Calculated properties

compound; symmetry; case; method; distance from the Be atom to its nearest neighbour, N (charge +3) [Å]; displacement of the Be atom from the lattice site (charge +3) [Å]; distance from the Be atom to its nearest neighbour, N (charge +2) [Å]; displacement of the Be atom from the lattice site (charge +2) [Å]; distance from the Be atom to its nearest neighbour, N (charge +1) [Å]; displacement of the Be atom from the lattice site (charge +1) [Å]
Al7BN8; Cm; Be on Al's site, an ordered alloy, on the 4b site with 4 N neighbours at a mean 1.90 Å; DD-RSH-CAM; 1.56; 0.46; 1.63; 0.23; 1.68; 0.11